DFT results

Q: What does r2SCAN+rVV10 give for MoO2Cl2 adsorbed on 4H-SiC(0001), with one H on each top Si atom (coverage 1.02 per nm², intact)?
A: The shortest nonbonded Mo···H distance between adsorbate Mo and surface H is 3.13 Å, the largest Mo-O bond length change, adsorbed minus free molecule is 0.003 Å and the largest Mo-Cl bond length change, adsorbed minus free molecule is 0.001 Å.

Task: estimate the r2SCAN+rVV10 result for Mo(C$_6$H$_6$)$_2$ adsorbed at the a-Si$_3$N$_4$ surface with 4.3 nm⁻² NH$_2$ and 4.3 nm⁻² NH (non-dissociative adsorption, θ = 0.86 nm⁻²) (remark: one small patch, and a learned potential made the glass; the surface is metastable, as it has a lower form).
Answer: shortest nonbonded Mo···H distance between adsorbate Mo and surface H 2.96 Å and largest Mo-C bond length change, adsorbed minus free molecule 0.036 Å